{"compound": "Sc12Al11SbN24", "space_group": "P1, no. 1", "system": "spin-paired calculation", "method": "DFT-HSE06", "mass density [g/cm3]": 3.63}
{"compound": "LuNiRu", "space_group": "Imma, no. 74", "system": "(1 2 1)-oriented surface, spin-paired calculation", "method": "DFT-r2SCAN", "work function Φ [eV]": 3.78}
{"compound": "Hg8Zn3RuTe12", "space_group": "P1, no. 1", "method": "r2SCAN+rVV10", "K_0 [GPa]": 46}
{"compound": "Fe5Pt", "space_group": "Cmmm, no. 65", "system": "(0 0 1)-oriented surface", "method": "RPBE", "adsorption energy of atomic hydrogen at the GGA-RPBE level [eV]": -0.54, "ΔE_CH3* (RPBE) [eV]": 0.58, "E_ads(H) − E_ads(CH3) (RPBE) [eV]": -1.12}
{"compound": "CaSi(BO3)2", "space_group": "R-3, no. 148", "method": "DFT-HSE06", "formation enthalpy [eV atom⁻¹]": -2.79}
{"compound": "CdSe2O5", "space_group": "C2/c, no. 15", "method": "DFT-HSE06", "calculated minimum direct band gap [eV]": 4.70, "calculated band-gap energy (incl. SOC) [eV]": 4.61}
{"compound": "NaSbSe2", "space_group": "R-3m, no. 166", "method": "RPA on RPBE's orbitals, for r2SCAN+rVV10's lowest face", "RPA surface energy [J/m²]": 0.27}
{"compound": "tristrontium aluminate", "space_group": "P2_1/c, no. 14", "method": "DFT-HSE06", "calculated bandgap energy [eV]": 4.63, "lab value": "Sr3Al2O6 (Pa-3): band gap 6.3 eV"}